Computed values

[PBE+D3] NaCl-type magnesium telluride(001) slab, 9.0 Å thick layer: CBM depth below vacuum = 4.50 eV
[DFT (r2SCAN)] SnSiO4 (space group Cmmm), (010) surface, 15.9 Å film: CBM depth below vacuum = 5.20 eV
[HSEsol] monoclinic PbGeAs2 (space group No. 8), free-standing 2D crystal, 2L: CBM depth below vacuum = 4.50 eV
[DFT (PBE)] orthorhombic disilicon dinitride oxide (Si2N2O) (space group No. 36), (010) face, 5.5 Å thick layer: CBM depth below vacuum = 3.45 eV